Simulation summary

| Formula | System | Method | Remark | Energy of the transition state less that on the clean surface, both relative to the gas [eV] |
|---|---|---|---|---|
| the reaction Rh(MeCp)(chd)* → Rh(cyclo[C(CH2)CHCHCHCH])(chd)* + H* on Rh(211) precovered with 7.9 NH per nm² | 1.78 nm² cell, chd: 1,3-cyclohexadiene | RPBE//rev-vdW-DF2 | it binds differently on the clean surface | 1.86 |
| reaction Ni(dmap)2* → Ni(CH3N(CH3)CH2C(CH3)O)(dmap)* + H* on Ni/Si-terminated NiSi(111) precovered with 3.9 I per nm² | 1.54 nm² cell, dmap: 1-dimethylamino-2-propoxide | optB88-vdW//rev-vdW-DF2 | the same calculation in rev-vdW-DF2 missed its lab check on clean surfaces' barriers; the saddle has no imaginary mode on a rigid slab; the clean surface was searched harder than the layer | 1.09 |
| reaction Pt(CH3)3(Cp)* → Pt(CH3)3* + (Cp)* on Si-terminated PtSi(011) (axes b < a < c) precovered with 17.7 Pt per nm² | cell cross-section 1.58 nm^2 | r²SCAN+rVV10//rev-vdW-DF2 | the same calculation in rev-vdW-DF2 missed its lab check on clean surfaces' barriers; the barrier may be far too high, as the path may not begin at the reactant's lowest pose; the surface itself rearranges; the clean surface's value is doubtful; it binds differently on the clean surface | -1.44 |
| loss of one Cl atom from adsorbed MoOCl4 to the Mo(321) surface, leaving MoOCl3* and Cl*, at a CH3 precoverage of 7.2 per nm² | cell cross-section 1.11 nm^2 | r²SCAN+rVV10//rev-vdW-DF2 | the same calculation in rev-vdW-DF2 missed its lab check on clean surfaces' barriers; the saddle has no imaginary mode on a rigid slab; the layer rearranges into a higher form than its reference, and a lower one may exist; the search may have missed a lower arrangement of the layer | 4.03 |
| reaction Ru(acac)2(CO)2* → Ru(acac)(CO)2* + acac* on Ru(10-15) precovered with 5.9 NH per nm² | 1.69 nm² cell, acac: acetylacetonate | r²SCAN+rVV10//rev-vdW-DF2 | the same calculation in rev-vdW-DF2 missed its lab check on clean surfaces' barriers; the layer rearranges into a higher form than its reference, and a lower one may exist; the search may have missed a lower arrangement of the layer; the clean surface was searched harder than the layer; DFT didn't follow the whole path; the clean surface's value is doubtful; it binds differently on the clean surface | 3.22 |
| decomposition of surface-bound SiHCl3 to surface-bound SiHCl2 and Cl on Si-terminated IrSi(011) (b < a < c) bearing an Ir precoverage of 19.1 per nm² | cell cross-section 1.57 nm^2 | RPBE//rev-vdW-DF2 | the surface itself rearranges; the clean surface's value is doubtful; the saddle is mainly another motion than the bond's breaking; it binds differently on the clean surface | 0.31 |
| reaction RuCl2(CO)3* → RuCl2(CO)2* + CO* on Ru/Si-terminated CsCl-type RuSi(110) precovered with 4.1 I per nm² | cell cross-section 0.97 nm^2 | RPBE//rev-vdW-DF2 | it binds differently on the clean surface | 3.37 |
| reaction Ir(CH2CHCHCH2)(Cp)* + O* → Ir(cyclo[CCHCHCHCH])(CH2CHCHCH2)* + OH* on Ir(211) precovered with 7.7 O per nm² | cell cross-section 1.82 nm^2 | rev-vdW-DF2 | this method missed its lab check on clean surfaces' barriers; the clean surface's cell may differ in width | 2.93 |
| HCl* → Cl* + H* step on Si-terminated NbSi2(10-12) carrying a preadsorbed chlorine density of 5.2 per nm² | cell cross-section 1.53 nm^2 | rev-vdW-DF2 | this method missed its lab check on clean surfaces' barriers; the clean surface's value is doubtful | 0.15 |
| Cl loss from Si2Cl6* to give SiCl2SiCl3* and Cl* on the Si-terminated (10-12) facet of TaSi2 already carrying 5.2 I adatoms per nm² | cell cross-section 1.53 nm^2 | rev-vdW-DF2 | this method missed its lab check on clean surfaces' barriers; the saddle has no imaginary mode on a rigid slab; it binds differently on the clean surface | 1.03 |
| the reaction WF6* + H* → WF5* + HF* on Si-terminated tetragonal WSi2(112) precovered with 7.2 H per nm² | 1.24 nm² cell | rev-vdW-DF2 | this method missed its lab check on clean surfaces' barriers; the layer rearranges into a higher form than its reference, and a lower one may exist; only an estimate, as no saddle converged; the clean surface's value is doubtful; it binds differently on the clean surface | 1.59 |
| reaction Cu(hfac)(cod)* → Cu(cyclo[CCH2CH2CHCHCH2CH2CH])(hfac)* + H* on Al-terminated θ-CuAl2(001) precovered with 15.9 Al per nm² | 1.83 nm² cell, cod: 1,5-cyclooctadiene, hfac: hexafluoroacetylacetonate | rev-vdW-DF2 | this method missed its lab check on clean surfaces' barriers; the surface itself rearranges; the clean surface was searched harder than the layer; it binds differently on the clean surface | 0.34 |